Simulation summary

When Fm3̄m NdTe(100) on top of P6₃/mmc MoSe₂(0001) is calculated with r2SCAN+rVV10, the shortest distance across is 2.99 Å and the interface dipole is -1.38 eV.
We ran r2SCAN+rVV10 on I4/mmm MoSi2(001) on I4/mmm Bi2O2Se(103) (remark: this method failed a lab check: work of separation) and found that its work of separation is 1.79 J/m².
We ran r2SCAN+rVV10 on PtO2 on HfS3 and found that its binding energy is 16.56 meV/Å², its spacing is 3.004 Å and its interface dipole is 0.165 eV.
When a film of largely disordered Pt₃Lu on amorphous HfO₂, with 4.5 interfacial O atoms per nm² is calculated with DFT (r2SCAN) (remark: a learned potential made the glass), the work function of the parted electrode is 4.159 eV.
When a film of Ga(010) on Al₂O₃(112̄0) (corundum structure) is calculated with r2SCAN+rVV10, the spacing is 1.78 Å.
We ran r2SCAN+rVV10 on P6₄22 TaSi₂(101̄0) on top of Pnma LaInO₃(100) and found that its shortest distance across is 1.68 Å and its interface dipole is 0.37 eV.
When a film of Sr(111) on B-terminated ZrB₂(0001) (aluminium diboride structure) is calculated with r2SCAN+rVV10, the work of separation is 3.53 J/m², the work of adhesion (at most twice the metal's surface energy) is 0.86 J/m², the contact angle is 0 degrees and the spacing is 2.18 Å.
We ran r2SCAN+rVV10 with HSE06 band edges on a Ru(101̄1) contact to single-layer GaTe (remark: this method failed a lab check: a barrier's change between two contacts, against spectra) and found that its electron barrier is 0.756 eV and its hole barrier is 1.366 eV.
When largely disordered TaY on amorphous Al2O3 with 7 O/nm² between them is calculated with r2SCAN with HSE06 band edges (remark: a learned potential made the glass; doubtful), the hole barrier is 5.275 eV.
When a film of crystalline Al₃Ta on amorphous Al₂O₃, with 7 interfacial O atoms per nm² is calculated with r2SCAN with HSE06 band edges (remark: a learned potential made the glass; doubtful), the hole barrier is 4.883 eV.
We ran r2SCAN+rVV10 on Pm3̄m HfRu(110) on top of Pnma NaMgF₃(001) and found that its shortest distance across is 2.10 Å and its interface dipole is 1.31 eV.
When Pmmn Cu3Al(001) on P4/nmm WO3(001) is calculated with r2SCAN+rVV10 (remark: this method failed a lab check: work of separation), the work of separation is 1.21 J/m².
We ran r2SCAN+rVV10 on P6₃mc Ru₇B₃(101̄0) on top of I4/mmm WSi₂(110) and found that its work of separation is 5.00 J/m², its shortest distance across is 2.33 Å and its contact potential is 0.49 eV.
When the HfZn₂/β-Ga₂O₃(001) interface is calculated with DFT (r2SCAN), the interface energy is -1.69 J/m².
We ran r2SCAN+rVV10 with HSE06 band edges on 1L-SnSe/1L-ZnPS₃ and found that its electron barrier from the lower sheet into the upper is 0.159 eV.
When R3̄ Ba₂BiSbO₆(112̄0) on top of Ia3̄d Y₃Al₅O₁₂(110) is calculated with r2SCAN+rVV10, the shortest distance across is 1.77 Å.
When the junction between CaZrO₃ and LaGa₀.₅Lu₀.₅O₃ grown on LaInO₃(001) is calculated with a dielectric-dependent hybrid + SOC, the hole barrier from the first layer into the second is -0.779 eV, the calculated first layer's gap is 5.945 eV and the calculated second layer's gap is 6.408 eV.
We ran r2SCAN+rVV10 on a film of Sb(0001) on TiSi₂(001) (C49 structure) and found that its work of separation is 0.85 J/m², its work of adhesion (at most twice the metal's surface energy) is 0.60 J/m², its contact angle is 0 degrees and its spacing is 2.32 Å.
When Cmcm YSi(001) on top of P6₃/mmc Ho(101̄1) is calculated with r2SCAN+rVV10, the work of separation is 2.07 J/m², the shortest distance across is 2.81 Å and the contact potential is -0.07 eV.
When 1L-ZrNBr/1L-HfS₃ is calculated with r2SCAN+rVV10 with HSE06 band edges (remark: this method failed a lab check: barrier for holes), the hole barrier from the lower sheet into the upper is 0.408 eV.
When the LaOs₂/Si(001) interface is calculated with DFT (r2SCAN), the interface energy is -0.44 J/m².
We ran DFT (r2SCAN) on a-SiO₂/largely crystalline HfO₂ with a mixed TmO_x–CO_x layer (75% Tm, 25% C) (remark: a learned potential made the glass) and found that its threshold shift is -0.318 V, its added thickness is 2.791 Å and its energy per cation from its crystalline oxide is 0.165 eV.
We ran DFT (r2SCAN) on the PdIn/AlN(101̄0) interface and found that its interface energy is 2.07 J/m².
When a film of crystalline Ir₃Zn on amorphous HfO₂, with 4.5 interfacial O atoms per nm² is calculated with r2SCAN with HSE06 band edges (remark: a learned potential made the glass; doubtful), the hole barrier is 2.362 eV.
When a film of CrW on amorphous ZrO₂ is calculated with DFT (r2SCAN) (remark: a learned potential made the glass; this method failed a lab check: effective work function on HfO₂), the effective work function is 4.113 eV.
We ran DFT (r2SCAN) on Bi_N at the AlN/GaN(0001) interface (2.85×10¹⁴ per cm²) and found that its energy relative to the main interface site (in place of N, in the interior of GaN) is -0.01 eV, its energy relative to the main interface site (in place of N, in the sixth atomic layer of GaN) is 0.00 eV, its energy relative to the main interface site (in place of N, in the fourth atomic layer of GaN) is 0.00 eV, its energy relative to the main interface site (in place of N, in the second atomic layer of GaN) is 0.01 eV and its energy relative to the main interface site (in place of N, in the interior of AlN) is 2.09 eV.
When the R3̄c Ga₂O₃(0001)/F4̄3m InAs(111)A heterojunction is calculated with r2SCAN+rVV10 with HSE06 band edges, the valence offset (film less substrate) is -3.36 eV and the conduction offset (film less substrate) is 0.98 eV.
We ran DFT (r2SCAN) on interstitial hydrogen segregated at the NiGe(010)/Ge(001) interface (1.55×10¹⁴ per cm²) (remark: another sort of site lies lower; an idealized interface; this method failed its lab check) and found that its energy relative to the main interface site (as an interstitial, in the interior of Ge) is 1.34 eV, its energy relative to the main interface site (in place of Ge, in the first atomic layer of NiGe) is -0.34 eV, its energy relative to the main interface site (as an interstitial, in the interface) is 0.00 eV and its energy relative to the main interface site (as an interstitial, in the interior of NiGe) is 0.48 eV.
We ran r2SCAN+rVV10 with HSE06 band edges on the R3̄m Sr₃P₂O₈(011̄2)/P4₂/nmc ZrO₂(100) heterojunction and found that its valence offset (film less substrate) is -0.80 eV and its conduction offset (film less substrate) is 1.04 eV.
We ran r2SCAN+rVV10 on Pnma IrGe(011) on top of P3̄m1 Sb₂Te(0001) and found that its work of separation is 1.02 J/m², its shortest distance across is 2.64 Å and its contact potential is 0.54 eV.
When P4₂/mnm MgF₂(100) on top of Im3̄m Ta(100) is calculated with r2SCAN+rVV10 (remark: an idealized interface; this method failed its lab check), the inverse interface capacitance with relaxed ions is -2.8 m²/F and the added equivalent oxide thickness with relaxed ions is -1.0 Å.
We ran r2SCAN+rVV10 on a film of Al(111) on KBr(110) (rock salt structure) (remark: this method failed a lab check: a work of adhesion's change between two substrates) and found that its work of separation is 0.31 J/m², its work of adhesion (at most twice the metal's surface energy) is 0.31 J/m² and its contact angle is 134 degrees.